First-principles data

RPBE//rev-vdW-DF2 gives H₂_ads → 2 H_ads on Ru(101̄5) (preadsorbed acac, 2.4 nm⁻²) (1.69 nm² cell, acac: acetylacetonate) (remark: the top lies below the separated reactants or products) a reverse barrier height, E_b,rev, from products at infinite separation on the surface of 0.64 eV and an E_TS relative to the gas-phase reactant of -0.19 eV.